Computed values

The reaction F* + BF2* → BF3 (ligand's removal by a reducing agent's fragment; following BF3 → BF2* + F*; the grafted B is bonded to two W of the surface) on W(110) clean surface (lateral cell area of 1.13 nm²) was studied in r2SCAN+rVV10, where its d(B–F) at the TS (bond formed) equals 2.00 Å, its R(B-W) in the transition-state geometry, shorter of the two bonds broken equals 2.34 Å, its TS bond length of the longer of the two B–W bonds that are cleaved equals 2.59 Å, its TS bond length r(F–W), shortest of 3 bonds broken in the reaction equals 1.98 Å, its TS bond length r(F–W), longest of 3 bonds broken in the reaction equals 3.28 Å and its lower bound on the imaginary frequency of the transition state equals 264 1/cm.